DFT results

formula  space group  case  method  remark  result  experiment
Hf<sub>2</sub>ZrS<sub>3</sub>Se<sub>3</sub>  P3m1  at 2 gigapascals  optB86b-vdW  -  volume 22.3 Å3/atom  -
delafossite PdCoO2  R-3m  -  r2SCAN meta-GGA  -  C<sub>33</sub> 604.2 GPa; C<sub>44</sub> 61.60 GPa; ν<sub>H</sub> 0.320; polycrystalline longitudinal sound velocity 6.688 km/s; polycrystalline shear wave velocity 3.444 km/s; Debye temperature derived from elastic moduli 528.2 K  Debye temperature = 310 K (along c, from out-of-plane resistivity)
MgInAlSe3S  P1  -  r2SCAN meta-GGA  -  direction-averaged optical dielectric constant 5.107; mean long-wavelength refractive index 2.260  -
BaSr<sub>3</sub>I<sub>4</sub>Br<sub>4</sub>  Pm  -  r2SCAN meta-GGA  -  electron effective mass m* 0.50 m0  -
ordered W<sub>0.5</sub>Mo<sub>0.5</sub>Ru  P4/mmm  -  HSE06 hybrid DFT  -  electronic density of states near the Fermi level (within about 0.2 eV) 0.823 states/eV per atom; Fermi velocity averaged over the Fermi surface 6.685 10⁵ m/s  -
CaPtGe  Imm2  at 4.5 gigapascals  DFT (PBEsol)  -  minimum optical phonon frequency ω<sub>min</sub> at the Γ point (imaginary modes negative) 82.17 cm^-1  -
Zr<sub>3</sub>RuZn<sub>2</sub>  P4/mmm  -  r2SCAN+rVV10  -  E<sub>f</sub> -0.44 eV/atom  -
La<sub>2</sub>NbAsO<sub>8</sub>  I-4m2  -  WC  -  Γ-point frequency of the computational cell's topmost phonon branch 871.7 cm^-1; ΔE<sub>mix</sub> vs. I41/amd LaNbO<sub>4</sub> and I41/amd LaAsO<sub>4</sub> -0.034 meV atom⁻¹  -
Ag<sub>5</sub>Pt  Cmmm  -  r2SCAN meta-GGA  -  minimum optical phonon frequency ω<sub>min</sub> at the Γ point (imaginary modes negative) 92.89 cm^-1  -
Ta2VCo  Immm  -  r2SCAN meta-GGA  doubtful  volume 15.0 Å3/atom  -
BaSrI2Br2  Pmn21  -  r2SCANh  doubtful: it includes the strain energy of another functional's geometry  ΔE<sub>mix</sub> vs. Pnma BaIBr and Pnma SrIBr 5.670 meV atom⁻¹  -
Pb3O4  Pbam  -  r2SCAN meta-GGA  -  total (electronic + ionic) dielectric constant 22.8  Pb3O4 (P42/mbc): static permittivity = 17.8
Na<sub>2</sub>LiRhH<sub>6</sub>  P-3m1  -  HSE06 hybrid DFT  -  minimum optical phonon frequency ω<sub>min</sub> at the Γ point (imaginary modes negative) 119.6 cm^-1  -
Ti2NbRhAl4  Pmmm  -  DFT (PBEsol)  without LO-TO splitting  highest phonon wavenumber at q = 0 (without LO–TO splitting) 366 cm^-1  -
ScZrGa  P4/nmm  -  SevenNet-l3i5 (machine-learned potential)  doubtful: it relaxed to a cell whose proportions differ from the given one's by over 8%  B<sub>0</sub> 76 GPa  -
Ca<sub>8</sub>N<sub>2</sub>P<sub>2</sub>TeSe  Amm2  -  HSE06 hybrid DFT  -  minimum optical phonon frequency ω<sub>min</sub> at the Γ point (imaginary modes negative) -26.02 cm^-1  -
HfTiS2Se2  C2/m  -  r2SCAN+rVV10  -  volume 22.3 Å3/atom  -
Sc<sub>4</sub>As<sub>3</sub>N  Pm-3m  -  DFT (PBEsol)  doubtful: the cell and its end members may not have kept one structure  ΔE<sub>mix</sub> vs. Fm-3m ScN and Fm-3m ScAs 354.6 meV atom⁻¹  -
SrPd<sub>2</sub>Al<sub>3</sub>  P6/mmm  using the SrCu<sub>2</sub>Al<sub>3</sub> cell parameters  HSE06 hybrid DFT  without LO-TO splitting  highest phonon wavenumber at q = 0 (without LO–TO splitting) 398 cm^-1  -
TaRu<sub>3</sub>Ga<sub>2</sub>  P4/mmm  -  HSE06 hybrid DFT  -  volume 14.2 Å3/atom  -
Hf<sub>2</sub>ZrSnSe<sub>8</sub>  C2/m  -  HSE06 hybrid DFT  doubtful: it includes the strain energy of another functional's geometry  E<sub>f</sub> -1.20 eV/atom  -
tetragonal GeAs  -  -  mBEEF  -  electronic density of states near the Fermi level (within about 0.4 eV) 0.264 states/eV per atom  -
BeOsGe  I4mm  -  HSE06 hybrid DFT  -  E<sub>f</sub> -0.32 eV/atom  -
Na3MnH6  R-3  -1.2% biaxial strain in the (11-20) plane  HSE06 hybrid DFT  -  magnetic moment per atom 0.20 Bohr magnetons per atom  -